Computed values

Ga2O3 in the amorphous state, Ga atom (bonded to 4 O at 1.83 to 1.87 Å) (the highest in coupling of 3 such), quenched structure 1, no defects by HSE06 on r²SCAN geometries (remark: such values missed their lab check; a learned potential made the glass) => C_Q (e²qQ/h) of ⁷¹Ga -13.4 MHz
interstitial H at the coincidence interface of NiAl(110) with O-terminated α-quartz SiO2(0001), lowest-energy interstitial site, 1 solute per 1.74 nm², 15:8 surface-cell coincidence, twist 30°, SiO2 strain 2.9% and 0.8% by r2SCAN (remark: not checked against measurements; an idealized interface, with no sites tried inside the SiO2; the partner has distorted) => segregation energy relative to an interstitial site in bulk NiAl (negative = favourable) -1.51 eV
an isolated pair of neutral Mg and Ti atoms, lowest electronic state found, classical scattering by the repulsive part of the potential, by centre-of-mass energy by scalar-relativistic MP2 (remark: not checked against measurements) => momentum transfer cross-section σmt at a collision energy of 100 eV 3.10 Å², momentum transfer cross-section σmt at a collision energy of 300 eV 1.63 Å², momentum transfer cross-section σmt at a collision energy of 1000 eV 0.724 Å², momentum transfer cross-section σmt at a collision energy of 3000 eV 0.320 Å²
Σ39 (111) twist grain boundary in fcc Cu by r2SCAN (remark: not checked against measurements) => work of separation, W_sep 2.74 J/m2
MoNiP (space group P-62m, #189), r2SCAN-relaxed structure by r²SCAN + SOC + Boltzmann transport with a constant mean free path (remark: the same calculation in r2SCAN missed its lab check) => weak-field ordinary Hall coefficient at 295 K with the magnetic field along the a axis -5.91 ×10⁻¹⁰ m³/C, RH (ordinary, B → 0, B ∥ c, T = 295 K, negative if electron-like) -6.08 ×10⁻¹⁰ m³/C, ordinary RH at 295 K (low-field limit, directional average, negative if electron-like) -5.96 ×10⁻¹⁰ m³/C
Ir(111)/w-AlN(0001)/Ir(111) capacitor in short circuit, thickness = 8 cation planes, misfit strain applied to the fcc Ir electrodes, abrupt interfaces and a single domain assumed by PBEsol on r²SCAN+rVV10 geometries (remark: the same calculation in HSE06 missed its lab check) => conduction-band offset from the electrode Fermi level (P away from the interface) 2.70 eV, electron barrier height for polarization directed toward the interface 2.90 eV, hole SBH at the interface on the tail side of the polarization vector 1.53 eV, hole Schottky barrier height with polarization pointing toward the interface 1.33 eV
interstitial hydrogen near the interface between amorphous ZrO2 and the underlying amorphous SiO2, within amorphous ZrO2, 4.6 Å off interface 1, attached to 1 O in charge state q = +1, to 3 Zr in charge state q = -1 by HSE06 (remark: one site in one model; the H stays a proton, with its electrons on the stack's own atoms; its depth differs with its charge; this method missed its lab check) => defect effective U parameter centered on charge state 0 -2.70 eV
amorphous Al2O3 surface with an OH density of 7.2 nm⁻², reaction [C2F3O2]* + MoO2Cl2 → Cl* + [C2F3O2]MoO2Cl* at a full inhibitor layer of CF3COOH (bound by CF3COOH + OH* → C2O2F3* + H2O; 3.6 per nm²), lateral cell area: 1.11 nm² by r²SCAN+rVV10 (remark: one patch of a glass that a learned potential made; the slab has a lower form) => r‡(Mo–O) for the reacting atoms 2.26 Å, r‡(Cl–Al) for the reacting atoms 2.42 Å, r‡(Mo–Cl) for the reacting atoms 2.55 Å, r‡(O–Al) for the reacting atoms 2.36 Å
amorphous SiO2, one Kr atom by transition-state theory on rev-vdW-DF2 on r²SCAN+rVV10 geometries (remark: not checked against measurements; a learned potential made the glass; may hold only below about 10^5 Pa; uncertain by an order of magnitude or more) => lg P at 25 °C (permeability P in mol/(m·s·Pa), dilute permeant, median over 5 cells) -44.0
gaseous In(C5Me5)Me, name: methyl(pentamethylcyclopentadienyl)indium by ωB97X-D3(BJ) => In Hirshfeld charge 0.31 e, Hirshfeld charge on the pentamethylcyclopentadienyl ligand -0.16 e, charge on the methyl ligand from Hirshfeld population analysis -0.15 e, Hirshfeld spin population on the In atom 0.50, Hirshfeld spin population on the pentamethylcyclopentadienyl ligand 0.20, methyl Hirshfeld spin population 0.30
gaseous MoCl5(OMe2)⁻, triplet, anion of: pentachloro(dimethyl ether)molybdenum by B2GP-PLYP-D3(BJ)//ωB97X-D3(BJ) (remark: the singlet is spin-contaminated, so the true gap is probably about twice this) => E(singlet) − E(triplet) 0.37 eV
bare Ru(0001), Si atom (in H3NSi3; bonded to H and N, and to 3 Ru of the surface) of reacted trisilylamine (split into H6NSi3 (on Ru) and 3 × H (on Ru)), coverage 0.99 per nm² by RPBE ΔSCF on r²SCAN+rVV10 geometries (remark: not checked against measurements; other products may be lower) => Si 2p3/2 binding energy shift relative to Si bonded to 3 H and N in gas-phase SiH3(NSi2H6), with the work function of the adsorbate-free surface added -2.20 eV
two-atom system of uncharged Mn and Fe in free space, most stable electronic state found by scalar-relativistic r²SCAN => energy difference ΔE between the second-lowest and lowest electronic configurations found at a separation of 1.4 Å 0.01 eV, energy difference ΔE between the second-lowest and lowest electronic configurations found at a separation of 1.5 Å 0.23 eV, energy difference ΔE between the second-lowest and lowest electronic configurations found at a separation of 1.6 Å 0.04 eV, energy difference ΔE between the second-lowest and lowest electronic configurations found at a separation of 1.8 Å 0.25 eV, energy difference ΔE between the second-lowest and lowest electronic configurations found at a separation of 2 Å 0.31 eV, energy difference ΔE between the second-lowest and lowest electronic configurations found at a separation of 2.2 Å 0.33 eV
dissociative electron attachment to gas-phase GeF yielding F⁻ and Ge by r²SCAN-D4//ωB97X-D3(BJ) (remark: not checked against measurements; an atom's spin-orbit lowering may be too small) => thermochemical threshold at 0 K 2.04 eV
H-terminated Ge(111), neutral C atom on Ge's site, 1.25 nm² slab cell by r²SCAN+rVV10 (remark: this method missed its lab check) => segregation energy from the eighth atomic layer to the top atomic layer (negative if favourable) -1.23 eV, segregation energy from the eighth atomic layer to the second atomic layer (negative if favourable) -0.54 eV, segregation energy from the eighth atomic layer to the third atomic layer (negative if favourable) -0.26 eV, segregation energy from the eighth atomic layer to the fourth atomic layer (negative if favourable) -0.06 eV
monoclinic hafnium oxide, fluorine-on-oxygen substitution (F_O), most stable configuration of each charge state by r2SCAN (remark: not checked against measurements) => algebraically smallest eigenvalue of Pij, the elastic dipole tensor, in the -1 charge state with EF at the valence-band edge (positive if the crystal expands) -0.3 eV, intermediate principal double-force moment of the defect (elastic dipole, positive = expansive), charge -1, Fermi level at the top of the valence band 2.7 eV, largest eigenvalue of the defect force-dipole tensor at charge -1, with the Fermi level at the valence band edge (positive when the defect expands the lattice) 10.7 eV
Si22C22O33H66 supercell representing low-k OSG (SiCOH) with one terminal methyl per Si, one HF molecule, guest at the saddle point, in the migration bottleneck of one glass model, centred 0.51 Å from the nearest atom before gas insertion, tightest contact H to O 1.57 Å by r²SCAN+rVV10 (remark: the glass is a bond-switching model; a lower path may be missing) => ω_harm of the guest (highest mode, fixed host) 3350 1/cm, 2nd highest harmonic vibrational wavenumber of the guest in the rigid glass 840 1/cm, harmonic vibrational frequency of the guest's 3rd highest mode with the glass atoms frozen 740 1/cm, guest harm. vib. freq. (4th highest, glass fixed) 240 1/cm, guest harm. vib. freq. (5th highest, glass fixed) 130 1/cm
aqueous-phase equilibrium with reactants [Cu(C3H4N2)(H2O)3]⁺ + C3H4N2 and products [Cu(C3H4N2)2]⁺ + 3 H2O, ligand, in any protonation state: pyrazole by r²SCAN-D4/SMD//B3LYP-D4 with 12 explicit outer waters (remark: the same calculation in ωB97M-V/SMD missed its lab check; the method's mean absolute error on like measurements is 1.9 log units) => log10 of the association constant at 25 °C 1.7
substitutional Ni on Si sites at the (101) twin boundary of MnP-type NiSi, 1 antisite/1.01 nm² by RPBE (remark: not checked against measurements; the fracture surfaces are metastable) => segregation energy at the free surface minus that at the interface per antisite atom (both negative if bound), for the most stable site on either fracture surface -0.51 eV
[TeO2(OH)2]2− in water, seesaw geometry, singlet state by ωB97M-V/SMD//B3LYP-D4 with no outer waters => Wiberg bond index for Te–O(oxido) 0.95, Te–OH Wiberg bond index (min) 0.41, WBI_max(Te–OH) 0.42
lithium niobate (space group R3c, #161), LiNbO3-type phase, under pure shear stress on (0001) along [1-100] by r2SCAN => strain energy at 15% shear strain 37.4 meV atom⁻¹, strain energy at 15.8% shear strain 40.5 meV atom⁻¹, strain energy at 16.6% shear strain 44.0 meV atom⁻¹, strain energy at 17.5% shear strain 47.3 meV atom⁻¹
amorphous ternary oxide containing indium and gallium in a mole ratio of 1 to 2, In atom (neighbours O at 2.08, 2.13, 2.17, 2.18, 2.25 and 2.36 Å; nearest metal Ga at 2.98 Å; 6.02 Å from the defect) at an O vacancy holding one H (charge 0; as H on metal; the missing O was bonded to 2 In and 1 Ga; nearest metals Ga at 1.6 Å, In at 2.2 Å, In at 2.7 Å, Ga at 3.1 Å and Ga at 3.4 Å) by r2SCAN (remark: a learned potential made the glass; this form is never the stable one in HSE06) => s-channel spin population in the atom's projector augmented-wave sphere 0.009 electrons, on-site p spin magnetisation within the PAW radius 0.005 electrons, d-projected spin population within the atomic PAW sphere 0.002 electrons
wurtzite AlN (space group P63mc), V on Al's site, neutral, 2 unpaired electrons by PBEsol => on-site IFC of V (softest axis) 12.6 eV/Å², V self-force constant in the principal direction of intermediate stiffness 21.0 eV/Å², V self-force constant along the stiffest principal axis 21.0 eV/Å²
gaseous TaOCl3, name: trichlorooxotantalum by PBE0-D3(BJ)//ωB97X-D3(BJ) (remark: not checked against measurements) => IE_v 11.60 eV, AIE 11.19 eV, vertical first electron affinity 1.22 eV, adiabatic electron affinity 1.55 eV, anion VDE 2.17 eV